C14 CeOs2: calculated and measured properties

Superconducting temperature: calculated: PBEsol+SOC 1.6 K; PBEsol+SOC, by Allen and Dynes formula 1.8 K; PBEsol+SOC, by McMillan's formula 1.8 K | experiment: 1.1 K (C14 (hexagonal Laves, MgZn2 type), powder, midpoint of transition, ac magnetic susceptibility)
Band gap: calculated: DFT-HSE06 0.00 eV; DFT-PBE 0.00 eV; DFT-PBEsol 0.00 eV; HSE12s 0.00 eV; DFT-r2SCAN 0.00 eV | experiment: 0 eV (C14 (MgZn2 type), a metal, no gap)